GGA-PBEsol predicts that rock-salt muriate of potash (-1.2% (001) biaxial strain) has an energy relative to the unstrained cell of 1.240 meV/atom and a mean in-plane stress, positive in tension of -0.596 GPa.